Computed values

Ru replacing Ge in cristobalite-like GeSe$_2$ (I$\bar{4}$2d, no. 122) was studied in HSE06, where its Ru–Se nearest-neighbour bond length for charge -3 equals 2.33 Å and its Ru displacement from the ideal lattice site, charge state -3 equals 0.58 Å.